When a bilayer with MgBr2 on top of SnSe2 is calculated with r2SCAN+rVV10, the binding energy is 10.2 meV/Å², the spacing is 3.56 Å and the interface dipole is -0.0600 eV.